{"formula": "hydroxylated (-111) surface of monoclinic ZrO2 with 4.5 bridging OH groups per nm²", "case": "surface Zr atom (bonded to 6 O, and to N of the adsorbate; 1.5 Å below the adsorbate-free surface's top heavy atom) beside intact adsorbed pyridine, coverage = 0.75/nm2", "xc": "r2SCAN+rVV10", "shortest Zr–O bond [Å]": 2.05, "longest Zr–O bond length [Å]": 2.34, "zirconium–nitrogen bond distance to the adsorbate [Å]": 2.51}